First-principles data

Task: estimate the r2SCAN+rVV10 result for orthorhombic Cu₂SiS₃ in Cmc2₁ (+2% uniaxial strain along [100]).
Answer: E_strain 2.291 meV/atom and tension-positive uniaxial stress 2.147 GPa

Task: estimate the Stillinger-Weber (force field) result for HgZnSeS in Cc (-2.4% uniaxial strain along [010]).
Answer: E_strain 3.467 meV/atom and tension-positive uniaxial stress -1.943 GPa